formula, space group, case, theory, E_vac − E_VBM [eV]
pyrite-type PbO2, -, "(110)-oriented surface, 3.8 Å thick layer", SG4, 7.16
K2Na2HgAs2, R-3m, "(11-20) surface, 8.0 Å film", BLYP, 2.24